compound  space group  case  method  remark  surface energy per unit area [J m⁻²]
ferroelectric lithium metaniobate(11$\bar{2}$0) surface  R3c  5.1 Å film  PBE  doubtful: it includes the strain energy of another functional's geometry  0.86
MgTa2O6  Pmn21  (110) surface, 8.9 Å film  PET-MAD-S 1.6+D3(BJ) (machine-learned potential)  -  1.72